Se1 Te1 W1 (P-6m2) | DFT-LDA (remark: doubtful) | electron band mass: 0.40 m_e
Ba1 O6 Sr1 Zr2 (Amm2) | rigid-ion Morse (force field) (remark: doubtful) | volume per atom: 14.6 Å³/atom
barium iron niobate (Pmm2) | GGA-PBEsol | average DOS within approximately ±0.2 eV of the Fermi level: 0.221 states/eV per atom | spin polarisation of the electronic states near the Fermi level: -57.64 % | largest local magnetic moment (spin contribution): 3.410 μ_B
C1 Cr2 N1 (P-6m2), -4.5% strain applied along the [0001] axis | GGA-PBE | unit-cell parameter a: 2.731 Å | lattice parameter c: 9.931 Å | density ρ: 6.730 g/cm^3 | average nearest-neighbour interatomic distance: 2.004 Å | distance from carbon to the closest atom in its first coordination shell: 2.008 Å | maximum first-shell C–neighbour separation r_max: 2.012 Å
zinc-blende GaN (F-43m), -1.2% biaxial strain in the (001) plane | PBE+D3(BJ)-ATM | lowest optical-branch frequency at the BZ center (negative for an imaginary mode): 536.5 1/cm | orientationally averaged electronic relative permittivity ε_r,∞: 5.957; vs experimental value: unstrained GaN (zinc blende, F-43m): electronic permittivity = 5.35 (single crystal, 300 K)
Al2 Co1 Ti1 (R3m) | GGA-PBE (remark: doubtful) | Drude plasma energy ħω_p along the c axis: 3.151 eV
In2AsP (P-4m2) | PBE0 | calculated lowest direct bandgap: 1.281 eV
tantalum pentoxide (Pmmn), biaxial ε_∥ = +0.75%, (001) plane | GGA-PBEsol (remark: without LO-TO splitting) | highest-frequency Γ mode without LO–TO splitting: 963 1/cm
S1 Se7 W4 (Cm) | GFN1-xTB (tight binding) | direction-averaged hole mass m_h (harmonic mean): 0.791 m_e
Br1 Cd1 Sb1 Sn1 (Pmmn) | RPBE (remark: doubtful: it includes the strain energy of another functional's geometry) | E_f: -0.18 eV per atom
Ge1 O4 Ti1 (Cmmm), using the GeSiO4 cell parameters | GW (G0W0 from PBE) | calculated lowest direct bandgap: 3.391 eV
YAlN2 (R-3m), on the lattice of YScN2 | SCAN | calculated energy band gap: 1.43 eV